Compound  System  Theory  Remark  Result
NiSi/Si(001) stack, with interfacial Mg  -  r2SCAN with HSE06 band edges  this method failed its lab check  n-SBH 0.50 eV; p-SBH 0.62 eV
Si0.5Ge0.5/Si(001) heterostructure with an interfacial Ge or Si atom replaced by Se  1.69 × 10¹⁴ atoms per square centimeter  r2SCAN meta-GGA  the alloy is an ordered stand-in  energy difference ΔE for Si-site substitution in bulk-like Si, measured from the main interface site 0.01 eV; substitutional dopant energy in the sixth silicon atomic layer from the interface, referenced to the primary interface site 0.01 eV; dopant energy on the Si lattice site in the third Si atomic layer from the interface, relative to the primary interface site 0.02 eV; energy with respect to the main interfacial site when replacing Si in the first atomic layer of silicon 0.01 eV; relative energy when substituting for Ge in the first Si0.5Ge0.5 atomic layer (main interface site = 0) 0.03 eV; energy for Ge-site substitution in the second Si0.5Ge0.5 atomic layer with respect to the main interfacial site 0.00 eV
Te-doped NiGe(101)/Ge(111) interface (Te on Ge site)  1.79 × 10¹⁴ atoms per square centimeter  HSE06 hybrid DFT  an idealized interface; the same calculation in r2SCAN failed its lab check  n-type SBH 0.39 eV; p-type SBH 0.36 eV
WSi2/Si(110) stack, with interfacial Li  -  r2SCAN with HSE06 band edges  this method failed its lab check  n-SBH 0.30 eV; p-SBH 0.82 eV
Pmmn Cu3Al(021) on Pnma BaCu2S2(100)  -  r2SCAN+rVV10 with HSE06 band edges  this method failed a lab check: a barrier's change between two metals on one substrate  n-SBH 1.37 eV; p-SBH 0.66 eV
film of Zn3Si on amorphous ZrO2  -  r2SCAN meta-GGA  a learned potential made the glass  work function of the separated electrode 4.234 eV; unrelaxed Wad 1.069 J/m²
tetragonal GeO2(100) with a NaCl-type KH(100) overlayer  -  r2SCAN+rVV10  -  work of separation 0.29 J/m²; minimum distance across the interface d_min 3.01 angstrom; dipole-induced potential shift at the interface -1.57 eV
Cu2WS4 bilayer  -  r2SCAN+rVV10  this method failed a lab check: work of separation  work of separation 0.286 J/m²
Ta2Si/Si(001) stack, with interfacial C  -  r2SCAN meta-GGA  -  interfacial energy σ 1.53 J/m²
Hf/β-Ga2O3(100) stack  -  r2SCAN with HSE06 band edges  this method failed its lab check  n-SBH 0.43 eV; p-SBH 3.75 eV
amorphous BeSiO3 on 4H-SiC  -  r2SCAN with hybrid band edges  a learned potential made the glass  valence band offset (barrier for holes from 4H-SiC into BeSiO3) 3.374 eV
NiZn/diamond(110) stack  -  r2SCAN meta-GGA  -  interfacial energy σ 4.26 J/m²
4H-SiC covered by amorphous Ge0.8Al0.2O1.9  -  dielectric-dependent PBE0  a learned potential made the glass  theoretical Eg,ins 6.556 eV
Ni2Si/BAs(001) stack  -  r2SCAN meta-GGA  -  interfacial energy σ 1.46 J/m²
Zr5As2Te4 bilayer  -  r2SCAN+rVV10  -  normal stiffness Kn 44.0 GPa/nm; interlayer shear force constant per unit area 16.8 GPa/nm; vdW gap between facing atomic planes 3.264 angstrom
YPt2 on BP(001)  -  r2SCAN meta-GGA  -  interfacial energy σ 0.78 J/m²